Crystal  Space group  System  Method  Result
Rb3O4F  I4/mmm  -  GGA-PBEsol  density of states N(E) averaged over approximately E_F ± 0.2 eV 1.362 states/eV per atom
Ga6P5Sb  Cm  (010) face, 5.9 Å slab  r²SCAN  electron affinity χ 4.83 eV
RaCd2P2  I4/mmm  -  HSE  average volume per atom 25.7 A^3/atom
InAl2As2Sb  I-4m2  (100) face, 4.2 Å slab  HSE  surface energy γ 0.52 J m⁻²
Rb2OsF6  Fm-3m  (110) face, 12.2 Å slab  r²SCAN  ionisation energy 4.63 eV
LaYInGa  F-43m  -  r²SCAN  heat of formation -0.61 eV atom⁻¹
HfPdCu  I4mm  (110) face, 9.5 Å slab  r2SCAN+SOC  electron work function 4.34 eV
B2 rhodium aluminide  Pm-3m  Y(Rh), substituted fraction x = 1/16  PBEsol+DMFT  maximum dynamically screened moment of a d shell in the paramagnetic state 0.082 μB; largest instantaneous d-shell moment m_inst 1.143 μB